RhPdO4 (No. 14)
functional: r2SCAN meta-GGA
B/G: 2.15
compressional wave velocity: 6.96 km/s
sound velocity v_T (shear mode): 3.73 km/s
mean acoustic wave velocity: 4.17 km/s
T_Debye: 568 K
lower limit of lattice thermal conductivity: 1.7 W/m-K